We ran HSE12s on Hf$_2$V (C2/m, #12) and found that its density of states within about 0.2 eV of the Fermi level is 0.893 states/eV per atom.
When RbSbV2O6 (I-42m) (at 9 GPa) is calculated with PBEsol, the density of states within about 0.2 eV of the Fermi level is 0.399 states/eV per atom, the spin polarisation near the Fermi level is -2.14 % and the largest spin moment on one atom is 0.119 μB.